compound & space group & functional & density of states within about 0.4 eV of the Fermi level [states/eV per atom] \\
\hline
Hf5In & P4/mmm & HSE06 & 0.751 \\